amorphous InGaZnO4 of low density (5.53 g/cm³), O atom (bonded to 2 In and 1 Zn; 2.74 Å from the defect) at interstitial H (charge -1; as a hydroxyl; nearest metals Ga at 2.4 Å, In at 2.6 Å, In at 2.8 Å, Ga at 2.8 Å and In at 2.8 Å)
functional: LAK on r²SCAN geometries
remark: such values missed their lab check; a learned potential made the glass; the structure isn't a minimum in HSE06; metals trap two of the electrons, and in HSE06 such forms are almost never as stable as charge +1; includes a lasting rearrangement of the glass
¹⁷O quadrupole coupling C_Q (eQV_zz/h): 4.18 MHz

amorphous oxide of In and Ga in the atomic ratio 2:1, O atom (bonded to 4 In; 4.00 Å from the defect) at interstitial H (charge +1; as a hydroxyl; nearest metals In at 2.6 Å, In at 2.6 Å, In at 2.9 Å, In at 3.2 Å and Ga at 3.4 Å)
functional: DFT (r2SCAN)
remark: such values missed their lab check; a learned potential made the glass
¹⁷O quadrupole coupling C_Q (eQV_zz/h): -3.47 MHz
quadrupolar asymmetry parameter η$_Q$: 0.62

amorphous In-Zn oxide (In:Zn = 1:5), O atom (bonded to 4 Zn at 1.92 to 2.02 Å) (the lower in coupling of 2 such), defect-free, quenched sample 2
functional: r²SCAN with semicore states
remark: such values missed their lab check; a learned potential made the glass
¹⁷O quadrupole coupling C_Q (eQV_zz/h): -2.59 MHz

amorphous In-Ga-Zn-O (In:Ga:Zn = 1:1:2), O atom (bonded to 1 In, 1 Ga and 2 Zn; 3.51 Å from the defect) at interstitial H (charge -1; as a hydroxyl; nearest metals Zn at 2.4 Å, Zn at 2.5 Å, Zn at 2.6 Å, In at 2.8 Å and Zn at 3.1 Å)
functional: HSE06 on r²SCAN geometries
remark: such values missed their lab check; a learned potential made the glass; it may ionize in a larger cell; metals trap two of the electrons, and in HSE06 such forms are almost never as stable as charge +1
¹⁷O quadrupole coupling C_Q (eQV_zz/h): 2.82 MHz

amorphous In-Ga-Zn-O (In:Ga:Zn = 1:3:6), O atom (bonded to 2 Ga and 1 Zn; 3.30 Å from the defect) at an O vacancy (charge +2; the missing O was bonded to 1 Ga and 3 Zn; nearest metals Zn at 2.1 Å, Ga at 2.3 Å, Zn at 2.5 Å, Zn at 2.6 Å and Zn at 3.1 Å)
functional: DFT (r2SCAN)
remark: such values missed their lab check; a learned potential made the glass; includes a lasting rearrangement of the glass
¹⁷O quadrupole coupling C_Q (eQV_zz/h): 4.23 MHz
quadrupolar asymmetry parameter η$_Q$: 0.19

amorphous In-Ga-Zn-O (In:Ga:Zn = 4:2:3), O atom (bonded to 3 In and 1 Ga; 2.79 Å from the defect) at an O vacancy (charge +2; the missing O was bonded to 3 In and 1 Ga; nearest metals In at 2.0 Å, In at 2.4 Å, In at 2.7 Å, Ga at 2.9 Å and In at 3.2 Å)
functional: DFT (r2SCAN)
remark: such values missed their lab check; a learned potential made the glass
¹⁷O quadrupole coupling C_Q (eQV_zz/h): -2.67 MHz
quadrupolar asymmetry parameter η$_Q$: 0.49

amorphous oxide of In and Ga in the atomic ratio 1:1, O atom (bonded to 3 In and 1 Ga; 3.60 Å from the defect) at interstitial H (charge +1; as a hydroxyl; nearest metals In at 2.6 Å, In at 2.7 Å, In at 2.7 Å, In at 3.0 Å and Ga at 3.0 Å)
functional: LAK on r²SCAN geometries
remark: such values missed their lab check; a learned potential made the glass; includes a lasting rearrangement of the glass
¹⁷O quadrupole coupling C_Q (eQV_zz/h): -3.09 MHz

amorphous oxide of In and Zn in the atomic ratio 1:1, O atom (bonded to 2 In and 2 Zn; 3.35 Å from the defect) at interstitial H (charge -1; as a hydroxyl; nearest metals Zn at 2.5 Å, Zn at 2.5 Å, Zn at 2.6 Å, In at 2.6 Å and In at 2.6 Å)
functional: HSE06 on r²SCAN geometries
remark: such values missed their lab check; a learned potential made the glass; metals trap two of the electrons, and in HSE06 such forms are almost never as stable as charge +1
¹⁷O quadrupole coupling C_Q (eQV_zz/h): 1.67 MHz